DFT results

r²SCAN+U gives Sr₃TiMo₂O₉ (space group #5) an EFG tensor eigenvalue Vzz for Ti of 0.69 ×10²¹ V/m², a ηQ(Ti) of 0.17, a Ti NQCC (absolute value) of 4.11 MHz, a highest ν_NQR(Ti) of 0.879 MHz, an EFG tensor eigenvalue Vzz for Mo of -7.95 ×10²¹ V/m² and a ηQ(Mo) of 0.27.